Simulation summary

formula & case & theory & remark & rotational and vibrational kinetic energy of the GeCl2 ejected from the front (as it comes clear) [eV] \\
\hline
slab of Si₀.₅Ge₀.₅(100)-(2×1) with one Cl at each end of every surface dimer & one impact of a neutral 25 eV Ar atom, normal incidence, aimed 0.1 Å from the highest Si atom, on a line passing 0.64 Å from an Cl 1.9 Å above the top and 0.10 Å from an Si at the top, slab at 0 K & r²SCAN molecular dynamics & not checked against measurements; one trajectory, not a mean & 0.83 \\